SevenNet-0+D3(BJ) (machine-learned potential) run on BaHfN2 in I-42d finished: elastic stiffness constant C44 = 36.96 GPa, VRH Poisson's ratio = 0.366, longitudinal wave velocity of the polycrystalline aggregate = 3.789 km s⁻¹, polycrystalline transverse sound velocity = 1.742 km s⁻¹, elastic Debye temperature θ_D = 217.8 K
PET-OMat-S (machine-learned potential) run on Hg2Cd3S2Te3 in R3m finished: elastic stiffness constant C44 = 10.92 GPa, VRH Poisson's ratio = 0.346, longitudinal wave velocity of the polycrystalline aggregate = 3.036 km s⁻¹, polycrystalline transverse sound velocity = 1.473 km s⁻¹, elastic Debye temperature θ_D = 154.5 K
DFT (PBEsol) run on Hg3Zn2Se5 in R3m finished: elastic stiffness constant C44 = 16.08 GPa, VRH Poisson's ratio = 0.355, longitudinal wave velocity of the polycrystalline aggregate = 3.316 km s⁻¹, polycrystalline transverse sound velocity = 1.574 km s⁻¹, elastic Debye temperature θ_D = 177.6 K
SevenNet-0 (machine-learned potential) run on YPtP2 in I-4m2 finished: elastic stiffness constant C44 = 16.82 GPa, VRH Poisson's ratio = 0.408, longitudinal wave velocity of the polycrystalline aggregate = 4.467 km s⁻¹, polycrystalline transverse sound velocity = 1.763 km s⁻¹, elastic Debye temperature θ_D = 222.9 K
PET-OMAD-S (machine-learned potential) run on TiV2C2 in R-3m finished: elastic stiffness constant C44 = 91.68 GPa, VRH Poisson's ratio = 0.277, longitudinal wave velocity of the polycrystalline aggregate = 8.161 km s⁻¹, polycrystalline transverse sound velocity = 4.531 km s⁻¹, elastic Debye temperature θ_D = 690.0 K
MACE-MPA-0 (machine-learned potential) run on Sc2NiGa3 in P3m1 finished: elastic stiffness constant C44 = 59.12 GPa, VRH Poisson's ratio = 0.253, longitudinal wave velocity of the polycrystalline aggregate = 5.069 km s⁻¹, polycrystalline transverse sound velocity = 2.916 km s⁻¹, elastic Debye temperature θ_D = 374.3 K
SevenNet-l3i5 (machine-learned potential) run on MgIn2GeN4 in I-42m finished: elastic stiffness constant C44 = 94.43 GPa, VRH Poisson's ratio = 0.300, longitudinal wave velocity of the polycrystalline aggregate = 6.215 km s⁻¹, polycrystalline transverse sound velocity = 3.322 km s⁻¹, elastic Debye temperature θ_D = 458.1 K
MACE-MPA-0 (machine-learned potential) run on NbIr2Ga in I4/mmm finished: elastic stiffness constant C44 = 89.03 GPa, VRH Poisson's ratio = 0.325, longitudinal wave velocity of the polycrystalline aggregate = 5.022 km s⁻¹, polycrystalline transverse sound velocity = 2.560 km s⁻¹, elastic Debye temperature θ_D = 344.4 K
hybrid DFT (HSE06) run on CaLaAuIn in F-43m finished: elastic stiffness constant C44 = 29.76 GPa, VRH Poisson's ratio = 0.333, longitudinal wave velocity of the polycrystalline aggregate = 3.250 km s⁻¹, polycrystalline transverse sound velocity = 1.628 km s⁻¹, elastic Debye temperature θ_D = 179.3 K
PET-OMAD-S (machine-learned potential) run on Ti4Pt4GeSi3 in I-42m finished: elastic stiffness constant C44 = 84.64 GPa, VRH Poisson's ratio = 0.327, longitudinal wave velocity of the polycrystalline aggregate = 5.268 km s⁻¹, polycrystalline transverse sound velocity = 2.670 km s⁻¹, elastic Debye temperature θ_D = 348.1 K
MACE-MPA-0 (machine-learned potential) run on Ti2Pt2Ni2InAl in P-4m2 finished: elastic stiffness constant C44 = 76.91 GPa, VRH Poisson's ratio = 0.372, longitudinal wave velocity of the polycrystalline aggregate = 4.647 km s⁻¹, polycrystalline transverse sound velocity = 2.099 km s⁻¹, elastic Debye temperature θ_D = 286.2 K
PET-MAD-S 1.6 (machine-learned potential) run on Hg4SeTe3 in P-4m2 finished: elastic stiffness constant C44 = 17.85 GPa, VRH Poisson's ratio = 0.374, longitudinal wave velocity of the polycrystalline aggregate = 2.659 km s⁻¹, polycrystalline transverse sound velocity = 1.192 km s⁻¹, elastic Debye temperature θ_D = 123.5 K
MACE-MPA-0 (machine-learned potential) run on SrFe2C2 in I4/mmm finished: elastic stiffness constant C44 = 28.13 GPa, VRH Poisson's ratio = 0.296, longitudinal wave velocity of the polycrystalline aggregate = 6.054 km s⁻¹, polycrystalline transverse sound velocity = 3.259 km s⁻¹, elastic Debye temperature θ_D = 459.6 K
MACE-MPA-0 (machine-learned potential) run on KSrTlCl6 in P312 finished: elastic stiffness constant C44 = 6.18 GPa, VRH Poisson's ratio = 0.330, longitudinal wave velocity of the polycrystalline aggregate = 2.978 km s⁻¹, polycrystalline transverse sound velocity = 1.500 km s⁻¹, elastic Debye temperature θ_D = 154.6 K
PET-OMat-S (machine-learned potential) run on Ca2ZnPtN in P4/mmm finished: elastic stiffness constant C44 = 38.30 GPa, VRH Poisson's ratio = 0.273, longitudinal wave velocity of the polycrystalline aggregate = 4.418 km s⁻¹, polycrystalline transverse sound velocity = 2.468 km s⁻¹, elastic Debye temperature θ_D = 308.6 K
PET-OMAD-S (machine-learned potential) run on CdAlPSe in R3m finished: elastic stiffness constant C44 = 25.21 GPa, VRH Poisson's ratio = 0.311, longitudinal wave velocity of the polycrystalline aggregate = 4.882 km s⁻¹, polycrystalline transverse sound velocity = 2.555 km s⁻¹, elastic Debye temperature θ_D = 296.4 K
PET-OMat-S (machine-learned potential) run on Hf8Fe3Ni in P422 finished: elastic stiffness constant C44 = 19.89 GPa, VRH Poisson's ratio = 0.406, longitudinal wave velocity of the polycrystalline aggregate = 3.566 km s⁻¹, polycrystalline transverse sound velocity = 1.422 km s⁻¹, elastic Debye temperature θ_D = 182.4 K
MACE-MPA-0 (machine-learned potential) run on SrMgNiGa in R3m finished: elastic stiffness constant C44 = 19.13 GPa, VRH Poisson's ratio = 0.286, longitudinal wave velocity of the polycrystalline aggregate = 3.873 km s⁻¹, polycrystalline transverse sound velocity = 2.119 km s⁻¹, elastic Debye temperature θ_D = 243.7 K
DFT (PBEsol) run on CdHgSe2 in I-42d finished: elastic stiffness constant C44 = 22.05 GPa, VRH Poisson's ratio = 0.370, longitudinal wave velocity of the polycrystalline aggregate = 3.233 km s⁻¹, polycrystalline transverse sound velocity = 1.466 km s⁻¹, elastic Debye temperature θ_D = 160.9 K
SevenNet-l3i5 (machine-learned potential) run on Sr2AuO2Br in R-3m finished: elastic stiffness constant C44 = 11.54 GPa, VRH Poisson's ratio = 0.350, longitudinal wave velocity of the polycrystalline aggregate = 3.489 km s⁻¹, polycrystalline transverse sound velocity = 1.677 km s⁻¹, elastic Debye temperature θ_D = 195.3 K
PET-OMat-S (machine-learned potential) run on LaFeSi3 in I4mm finished: elastic stiffness constant C44 = 59.47 GPa, VRH Poisson's ratio = 0.258, longitudinal wave velocity of the polycrystalline aggregate = 5.985 km s⁻¹, polycrystalline transverse sound velocity = 3.419 km s⁻¹, elastic Debye temperature θ_D = 439.0 K
MACE-MPA-0 (machine-learned potential) run on LaScNi2Al2 in P-3m1 finished: elastic stiffness constant C44 = 22.68 GPa, VRH Poisson's ratio = 0.295
PET-OMAD-S (machine-learned potential) run on AgCu2Al in P-6m2 finished: elastic stiffness constant C44 = 51.31 GPa, VRH Poisson's ratio = 0.318, longitudinal wave velocity of the polycrystalline aggregate = 4.892 km s⁻¹, polycrystalline transverse sound velocity = 2.529 km s⁻¹, elastic Debye temperature θ_D = 352.3 K
MACE-MPA-0 (machine-learned potential) run on Ta4TiVN6 in P-6 finished: elastic stiffness constant C44 = 97.39 GPa, VRH Poisson's ratio = 0.351, longitudinal wave velocity of the polycrystalline aggregate = 5.863 km s⁻¹, polycrystalline transverse sound velocity = 2.811 km s⁻¹, elastic Debye temperature θ_D = 427.5 K
PET-OMAD-S+D3(BJ) (machine-learned potential) run on LiYSe2 in P-3m1 finished: elastic stiffness constant C44 = 26.69 GPa, VRH Poisson's ratio = 0.217, longitudinal wave velocity of the polycrystalline aggregate = 4.219 km s⁻¹, polycrystalline transverse sound velocity = 2.538 km s⁻¹, elastic Debye temperature θ_D = 301.9 K
DFT (PBEsol) run on Cs2RbRhCl6 in Fm-3m finished: elastic stiffness constant C44 = 3.06 GPa, VRH Poisson's ratio = 0.333
MACE-MPA-0 (machine-learned potential) run on Mg4ZnSe5 in R-3m finished: elastic stiffness constant C44 = 34.61 GPa, VRH Poisson's ratio = 0.257, longitudinal wave velocity of the polycrystalline aggregate = 4.981 km s⁻¹, polycrystalline transverse sound velocity = 2.848 km s⁻¹, elastic Debye temperature θ_D = 344.1 K
PET-MAD-S 1.6 (machine-learned potential) run on BaAu2InSn in I-4m2 finished: elastic stiffness constant C44 = 27.44 GPa, VRH Poisson's ratio = 0.348, longitudinal wave velocity of the polycrystalline aggregate = 3.026 km s⁻¹, polycrystalline transverse sound velocity = 1.462 km s⁻¹, elastic Debye temperature θ_D = 164.5 K
SevenNet-0 (machine-learned potential) run on Fe2Ni2In in R-3m finished: elastic stiffness constant C44 = 31.44 GPa, VRH Poisson's ratio = 0.430, longitudinal wave velocity of the polycrystalline aggregate = 4.409 km s⁻¹, polycrystalline transverse sound velocity = 1.544 km s⁻¹, elastic Debye temperature θ_D = 220.8 K
PET-MAD-S 1.6 (machine-learned potential) run on Ti4In3 in P6/mmm finished: elastic stiffness constant C44 = 90.22 GPa, VRH Poisson's ratio = 0.195, longitudinal wave velocity of the polycrystalline aggregate = 5.638 km s⁻¹, polycrystalline transverse sound velocity = 3.470 km s⁻¹, elastic Debye temperature θ_D = 428.9 K
PET-OMAD-S (machine-learned potential) run on Nb2GaSb3 in P-4m2 finished: elastic stiffness constant C44 = 75.54 GPa, VRH Poisson's ratio = 0.249, longitudinal wave velocity of the polycrystalline aggregate = 4.976 km s⁻¹, polycrystalline transverse sound velocity = 2.877 km s⁻¹, elastic Debye temperature θ_D = 350.5 K
DFT (PBEsol) run on NaAlS2 in I-4m2 finished: elastic stiffness constant C44 = -0.90 GPa